Calculated properties

A surface O atom (bonded to 2 Ga and Zn, and to In of the adsorbate; 0.5 Å below the adsorbate-free surface's top heavy atom) beside the adsorbed product of the step O-H* + In(acac)3 → O-In(acac)2* + Hacac on amorphous InGaZnO4 surface with OH at an areal density of 6.9 nm⁻² (coverage 0.86 per nm²) was studied in HSE06 ΔSCF on r2SCAN+rVV10 geometries (remark: its lab check passed, but had no case like this; one small patch, and a learned potential made the glass; the surface is metastable, as it has a lower form; the product may have lower forms), where its oxygen 1s ionisation energy referred to the adsorbate-free surface's vacuum level after calibration against a single measured line equals 535.43 eV and its ΔBE(O 1s) vs. the substrate peak equals 0.89 eV.

the water-solvated [RuO2F2(H2O)] complex (trigonal bipyramidal, triplet) was studied in B3LYP-D4/C-PCM with no outer waters, where its d_min(Ru–F) equals 1.877 angstrom, its Ru–F bond length (max) equals 1.921 angstrom, its Ru–O(oxo) bond distance equals 1.695 angstrom and its d(Ru–OH2) equals 2.107 angstrom.

Within rev-vdW-DF2, the transition state for B diffusion into Ru(0001) (1.7 B atoms/nm², between its most stable site up to 2.15 Å deep and that 2.15 to 4.3 Å deep) is found to have a max. host atom displacement of 0.30 angstrom and a strain energy in the host matrix of 2.25 eV.

aqueous-phase Ga–O bond scission by HF + H3O⁺ in the Ga2O3 model cluster Ga(OH)F(H2O)-OGa(OH)2(H2O) (3 further explicit waters, etchant at 1 mol/L, its parts already together, a path on which the metal first binds the new group) was studied in ωB97M-V/SMD//B3LYP-D4 (remark: this method missed its lab check; the change with temperature is unreliable; the metal has fewer neighbors than in many solids, so may react far more easily than its film; the metal may hold too few waters; ωB97M-V's barriers on metals are below measured ones; forms with a further bridge, which can be much lower, were left out), where its effective activation Gibbs energy at 80 °C (maximum rise above the lowest preceding minimum, reactants included) equals 48.8 kJ mol⁻¹ and its log10 of the reaction rate per bond in 1/s from the Eyring equation at 80 °C with the preassociated etchant complex at 1 M equals 5.6.

The F-vacancy pair (F(C)–Vac(Si)) in 4H-SiC (4H polytype, charge -1, Cs symmetry) was studied in r²SCAN, where its average distance between the defect F atom and 2 neighboring Si atoms equals 1.905 angstrom and its net spin magnetic moment equals 0 μB.

Within LAK on r2SCAN geometries, an O atom (bonded to 2 In and 2 Zn; 3.57 Å from the defect) at an O vacancy (charge 0; the missing O was bonded to 2 In and 1 Zn; nearest metals In at 1.3 Å, In at 2.2 Å, Zn at 2.8 Å, Ga at 3.2 Å and In at 3.5 Å) in amorphous In-Ga-Zn-O (In:Ga:Zn = 3:1:1) (remark: such values missed their lab check; a learned potential made the glass; includes a lasting rearrangement of the glass) is found to have a ¹⁷O quadrupolar coupling constant C_Q of 2.23 MHz.

cubic Au (Fm-3m) was studied in r2SCAN with spin–orbit coupling + Boltzmann transport, where its electron-phonon resistivity ρ_e-ph at T = 295 K equals 3.27 μΩ cm, its electron-phonon resistivity ρ_e-ph at T = 373 K equals 4.15 μΩ cm and its electron-phonon resistivity ρ_e-ph at T = 673 K equals 7.52 μΩ cm.

the gas-phase reaction Al(N(CH3)2)2(EtCp) → AlH(N(CH3)2)(EtCp) + CH3NCH2 was studied in r2SCAN+rVV10//PBE0-D3(BJ) (remark: the same calculation in ωB97M-V missed its lab check on main-group barriers), where its activation enthalpy ΔH‡ at 298 K, one step equals 162.3 kJ mol⁻¹.

Within r2SCAN+rVV10, the perovskite polymorph of SrTiO3 ((110) film clamped to the lattice of CaRuO3, space group Imm2) (remark: not checked against measurements) is found to have a deformation energy vs. the unstressed lattice of 55.8 meV per formula unit, an in-plane stress (σ_xx + σ_yy)/2 (tensile positive) of -7.9 GPa and a biaxial misfit strain (+ tensile, − compressive) of -2.08 %.

the gas-phase reaction GaCl2(NEt2) → GaCl2(NHEt) + C2H4 was studied in transition-state theory on ωB97M(2)//PBE0-D3(BJ) (remark: not checked against measurements), where its log10 of the high-pressure-limit unimolecular rate constant k∞ in s⁻¹ at 200 °C equals -20.5, its log10 of the high-pressure-limit unimolecular rate constant k∞ in s⁻¹ at 300 °C equals -14.5 and its log10 of the high-pressure-limit unimolecular rate constant k∞ in s⁻¹ at 400 °C equals -10.3.

The reaction N-H* + SiMe3(NMe2) → N-SiMe3* + HNMe2 (first ligand exchange) on Si(100)-(2×1), with one NH2 and one H on each dimer, and every NH2 on the same side of the row (1.18 nm² cell) was studied in HSE06-D3(BJ)//r2SCAN+rVV10 (remark: not checked against measurements), where its ΔE_ads before reaction (negative if bound) equals -0.57 eV, its overall reaction energy, from separated reactants to separated products equals -0.45 eV, its reaction energy to the adsorbed product state, referenced to the separated reactants, before desorption equals -0.88 eV and its ΔE_des of the gaseous product equals 0.43 eV.

Within r2SCAN+rVV10, a short-circuited WN(0001)/HfO2(111)/WN(0001) capacitor with a polar Pca2_1 film and N-terminated electrodes (6 cation planes thick, NiAs-type WN strained to fit the film, abrupt single-domain model, polarization counted from cubic fluorite) (remark: not checked against measurements) is found to have a lowest eigenvalue of the in-plane strain tensor of the electrode matched to the film (tension positive) of -5.0 % and a major principal strain imposed on the electrode to fit the film (positive in tension) of -2.5 %.